DFT results

gaseous GeCl(OH)2⁻, singlet, anion of: chlorodihydroxogermanium; ωB97X-D3(BJ); Hirshfeld charge on the Ge atom: 0.09 e; Hirshfeld charge on the Cl atom: -0.45 e; least positive Hirshfeld charge on one hydroxo ligand: -0.33 e; most positive Hirshfeld charge on one hydroxo ligand: -0.31 e
gaseous GeCl3(OCH2CF3), name: trichloro(2,2,2-trifluoroethoxy)germane; ωB97X-D3(BJ); Hirshfeld charge on the Ge atom: 0.49 e; Hirshfeld charge on each Cl atom: -0.10 e; Hirshfeld charge on the 2,2,2-trifluoroethoxo ligand: -0.18 e